| formula | symmetry | system | theory | result | lab value |
|---|---|---|---|---|---|
| trigonal ZrSnS4 | P3m1, #156 | - | PBE+D3(BJ) | formation energy -1.09 eV per atom | - |
| tetragonal Pd3Ag5 | I4/mmm, #139 | - | DFT (PBE) | average DOS within approximately ±0.2 eV of the Fermi level 0.351 states/eV per atom | - |
| cubic sodium tantalate | Pm-3m, #221 | - | DFT (PBEsol) | ρ_calc 6.791 g/cm^3; average nearest-neighbor distance ⟨d_NN⟩ 2.138 Å; a 3.949 Å; average distance from the Na site to its 12 nearest neighbors 2.793 Å | a = 3.89 Å (E2_1 (perovskite type)); NaTaO3 (perovskite type, Pnma): density = 7.119 g/cm³ (X-ray cell volume) |
| tetragonal CuCd | P4mm, #99 | - | PET-OMAD-S (machine-learned potential) | mean atomic volume 15.4 A^3/atom | - |
| monoclinic Al4ZnMgO8 | Cm, #8 | +1.5% (001) biaxial strain, out-of-plane dimension fixed | DFT (PBE) | strain energy E_s 5.194 meV/atom; average in-plane stress (tensile positive) 5.720 GPa | - |
| hexagonal LiYSi | P-62m, #189 | -1.2% (0001) biaxial strain | DFT (PBEsol) | a 6.855 Å; lattice parameter c 4.238 Å; ρ_calc 3.579 g/cm^3; average nearest-neighbor distance ⟨d_NN⟩ 2.756 Å; smallest first-neighbour distance of silicon 2.647 Å; d_max from Si to its first coordination shell 2.953 Å | unstrained LiYSi (Fe2P type, P-62m): a = 7.023, c = 4.212 Å |
| monoclinic Sn5Ge11 | Pm, #6 | - | r2SCAN meta-GGA | mean atomic volume 26.6 A^3/atom | - |
| 2H-CuAlO2 | P6_3/mmc, #194 | 3 GPa | DFT (PBE) | effective mass of electrons 0.66 mₑ | - |